Compound & Case & Theory & Remark & Core-level Si 2p binding-energy shift (relative to the same atom without the defect) [eV] & Initial-state part of the Si 2p shift (relative to the same atom without the defect) [eV] & Final-state (screening) part of the Si 2p shift (relative to the same atom without the defect) [eV] \\
\hline
layer of (001)-oriented m-HfO$_{2}$ with an amorphous SiO$_{2}$ underlayer & Si atom (bonded to 3 O at 1.66 to 1.71 Å and 1 Hf at 3.08 Å; 1.3 Å from the defect's centre; 0.7 Å into the amorphous SiO2 from the interface) at an O vacancy (charge 0; 0.6 Å into the amorphous SiO2 from the interface) in a stack & PBEsol ΔSCF on HSE06 geometries & atoms' shifts narrowly missed their lab check; one small model of the interface; the frozen core made Si's shifts 12% too large in test molecules & -1.19 & -0.62 & -0.57 \\